crystal	symmetry	functional	result
tetragonal AgPd6Ti	No. 123	DFT-r2SCAN	wavelength at the reflectance minimum 440 nm; reflectance R(λ_dip) 63 %
orthorhombic AlMgRbS3	No. 63	DFT-r2SCAN	a-axis electron effective mass 0.22 m_0; effective mass of electrons along the crystallographic c axis 0.97 m_0; b-axis electron effective mass 1.3 m_0